Computed values

[HSE06 hybrid DFT] K2SnBr4 in C2/m: length of lattice vector a = 14.86 angstrom, unit-cell parameter b = 4.359 angstrom, lattice parameter c = 9.191 angstrom, density = 3.363 g/cm3, average nearest-neighbor distance ⟨d_NN⟩ = 3.093 angstrom, β (conventional cell) = 121.1 °